First-principles data

Calculations on an isolated pair of neutral Br and Nb atoms (lowest electronic state found, spin-unrestricted) with scalar-relativistic r2SCAN yield an expectation value of S² (0.7 Å apart) of 0.00, an expectation value of S² (0.8 Å apart) of 0.00, an expectation value of S² (0.9 Å apart) of 0.00, an expectation value of S² (1 Å apart) of 0.00, an expectation value of S² (1.1 Å apart) of 0.00 and an expectation value of S² (1.2 Å apart) of 2.01.
With scalar-relativistic r2SCAN, we obtain for a two-atom system of uncharged Rh and Pd in free space (lowest electronic state found, unrestricted calculation) an expectation value of S² (1.4 Å apart) of 3.77, an expectation value of S² (1.5 Å apart) of 3.77, an expectation value of S² (1.6 Å apart) of 3.76, an expectation value of S² (1.8 Å apart) of 3.77, an expectation value of S² (2 Å apart) of 3.78 and an expectation value of S² (2.2 Å apart) of 3.79.
Calculations on a two-atom system of uncharged Li and Cs in free space (lowest electronic state found, unrestricted calculation) with scalar-relativistic r2SCAN yield an expectation value of S² (1.4 Å apart) of 2.00, an expectation value of S² (1.5 Å apart) of 2.00, an expectation value of S² (1.6 Å apart) of 2.00, an expectation value of S² (1.8 Å apart) of 2.00, an expectation value of S² (2 Å apart) of 2.00 and an expectation value of S² (2.2 Å apart) of 0.19.
With scalar-relativistic r2SCAN, we obtain for a two-atom system of uncharged Ar and Fe in free space (lowest electronic state found, unrestricted calculation) an expectation value of S² (3 Å apart) of 6.02.
Calculations on a two-atom system of uncharged Os and Bi in free space (lowest electronic state found, unrestricted calculation) with scalar-relativistic r2SCAN yield an expectation value of S² (0.45 Å apart) of 1.75, an expectation value of S² (0.5 Å apart) of 0.75, an expectation value of S² (0.6 Å apart) of 0.75, an expectation value of S² (0.7 Å apart) of 0.76, an expectation value of S² (0.8 Å apart) of 0.76 and an expectation value of S² (0.9 Å apart) of 0.76.
Calculations on a two-atom system of uncharged Rh and Cs in free space (lowest electronic state found, unrestricted calculation) with scalar-relativistic r2SCAN yield an expectation value of S² (0.35 Å apart) of 0.00, an expectation value of S² (0.4 Å apart) of 0.00, an expectation value of S² (0.45 Å apart) of 0.00, an expectation value of S² (0.5 Å apart) of 0.00, an expectation value of S² (0.6 Å apart) of 2.01 and an expectation value of S² (0.7 Å apart) of 1.01.
With scalar-relativistic r2SCAN, we obtain for a two-atom system of uncharged As and Te in free space (lowest electronic state found, unrestricted calculation) an expectation value of S² (1.4 Å apart) of 0.76, an expectation value of S² (1.5 Å apart) of 0.76, an expectation value of S² (1.6 Å apart) of 0.76, an expectation value of S² (1.8 Å apart) of 0.76, an expectation value of S² (2 Å apart) of 0.76 and an expectation value of S² (2.2 Å apart) of 0.76.
With scalar-relativistic r2SCAN, we obtain for a two-atom system of uncharged Ne and P in free space (lowest electronic state found, unrestricted calculation) an expectation value of S² (1.4 Å apart) of 0.76, an expectation value of S² (1.5 Å apart) of 0.76, an expectation value of S² (1.6 Å apart) of 0.76, an expectation value of S² (1.8 Å apart) of 3.75, an expectation value of S² (2 Å apart) of 3.75 and an expectation value of S² (2.2 Å apart) of 3.75.
Calculations on a two-atom system of uncharged Ga and Nb in free space (lowest electronic state found, unrestricted calculation) with scalar-relativistic r2SCAN yield an expectation value of S² (0.7 Å apart) of 2.01, an expectation value of S² (0.8 Å apart) of 2.01, an expectation value of S² (0.9 Å apart) of 2.01, an expectation value of S² (1 Å apart) of 2.02, an expectation value of S² (1.1 Å apart) of 2.02 and an expectation value of S² (1.2 Å apart) of 2.02.
With scalar-relativistic r2SCAN, we obtain for a two-atom system of uncharged B and Ni in free space (lowest electronic state found, unrestricted calculation) an expectation value of S² (0.8 Å apart) of 0.76, an expectation value of S² (0.9 Å apart) of 0.76, an expectation value of S² (1 Å apart) of 0.76, an expectation value of S² (1.1 Å apart) of 0.76, an expectation value of S² (1.2 Å apart) of 0.76 and an expectation value of S² (1.3 Å apart) of 0.76.
With scalar-relativistic r2SCAN, we obtain for a two-atom system of uncharged B and Ga in free space (lowest electronic state found, unrestricted calculation) an expectation value of S² (0.8 Å apart) of 2.01, an expectation value of S² (0.9 Å apart) of 2.01, an expectation value of S² (1 Å apart) of 2.01, an expectation value of S² (1.1 Å apart) of 2.01, an expectation value of S² (1.2 Å apart) of 2.01 and an expectation value of S² (1.3 Å apart) of 2.07.
Calculations on a two-atom system of uncharged P and Ni in free space (lowest electronic state found, unrestricted calculation) with scalar-relativistic r2SCAN yield an expectation value of S² (0.2 Å apart) of 0.75, an expectation value of S² (0.25 Å apart) of 0.76, an expectation value of S² (0.3 Å apart) of 0.76, an expectation value of S² (0.35 Å apart) of 1.53, an expectation value of S² (0.4 Å apart) of 0.75 and an expectation value of S² (0.45 Å apart) of 0.75.
With scalar-relativistic r2SCAN, we obtain for a two-atom system of uncharged Cu and Nb in free space (lowest electronic state found, unrestricted calculation) an expectation value of S² (1.3 Å apart) of 6.03, an expectation value of S² (1.4 Å apart) of 6.04, an expectation value of S² (1.5 Å apart) of 6.05, an expectation value of S² (1.6 Å apart) of 6.06, an expectation value of S² (1.8 Å apart) of 6.02 and an expectation value of S² (2 Å apart) of 6.02.
With scalar-relativistic r2SCAN, we obtain for a two-atom system of uncharged Ca and Cr in free space (lowest electronic state found, unrestricted calculation) an expectation value of S² (1.8 Å apart) of 6.24, an expectation value of S² (2 Å apart) of 6.53, an expectation value of S² (2.2 Å apart) of 12.05, an expectation value of S² (2.4 Å apart) of 12.04 and an expectation value of S² (2.6 Å apart) of 12.03.
With scalar-relativistic r2SCAN, we obtain for a two-atom system of uncharged Ar and Ti in free space (lowest electronic state found, unrestricted calculation) an expectation value of S² (1.1 Å apart) of 12, an expectation value of S² (1.2 Å apart) of 2.07, an expectation value of S² (1.3 Å apart) of 2.05, an expectation value of S² (1.4 Å apart) of 2.05, an expectation value of S² (1.5 Å apart) of 2.05 and an expectation value of S² (1.6 Å apart) of 2.06.
Calculations on a two-atom system of uncharged Ca and Hg in free space (lowest electronic state found, unrestricted calculation) with scalar-relativistic r2SCAN yield an expectation value of S² (0.3 Å apart) of 0.00, an expectation value of S² (0.35 Å apart) of 0.00, an expectation value of S² (0.4 Å apart) of 0.00, an expectation value of S² (0.45 Å apart) of 0.00, an expectation value of S² (0.5 Å apart) of 6.01 and an expectation value of S² (0.6 Å apart) of 6.00.